First-principles data

Compound & System & Functional & Remark & Specific resistance added to the clean boundary's [fΩ m²] & Specific resistance [fΩ m²] & Mean electron reflection probability [%] & Landauer conductance per area [×10¹⁵ S/m²] \\
\hline
F solute at the fcc Cu Σ5 (001) twist boundary & replacing Cu, 3.13 solute atoms per nm² & r2SCAN + Landauer transport & this method missed its lab check on pure metals' clean boundaries; the solute changed the boundary's structure; may not be converged & 0.296 & 0.454 & 33.4 & 0.7358 \\